Task: estimate the HSE06 (relaxed in HSE06) result for interstitial hydrogen in low-density amorphous InGaZnO<sub>4</sub> (5.53 g/cm³) (averaged across sites) (remark: a learned potential made the glass; not checked against measurements; some of its traps are shallow in r2SCAN, and may ionise in a larger cell).
Answer: energy as a hydroxyl beside two trapped electrons less that as a hydride (charge -1) -0.50 eV